PtZn8 in I4/mmm, +2% biaxial strain in the (001) plane | r2SCAN meta-GGA | out-of-plane strain ε$_{⊥}$ for the (001) orientation: -2.422 %
CuRuTi in I4mm, No. 107 | DFT (PBEsol) | bulk modulus: 194 GPa
Pt$_{4}$TiZr$_{2}$Si$_{4}$ in Immm, No. 71 | vdW-DF3-opt2 | average DOS within approximately ±0.4 eV of the Fermi level: 0.401 states/eV per atom
Ga$_{2}$InTeSe$_{2}$, two-dimensional (2D) nanosheet | r2SCAN meta-GGA | lattice parameter along the a axis: 3.954 Å | unit cell dimension b: 20.57 Å | average distance from each atom to its closest neighbor: 2.538 Å | thickness between the outermost atoms: 5.323 Å | minimum first-shell coordination distance d$_{min}$ of Te: 2.635 Å | largest Te–ligand distance in the first coordination shell: 2.801 Å